At the AM05 level, a Pt dopant on a Sn site (Pt_Sn) in NiAs-type CuSn (1 out of 16) (remark: doubtful: it includes the strain energy of another functional's geometry) shows a substitution energy of 0.8 eV.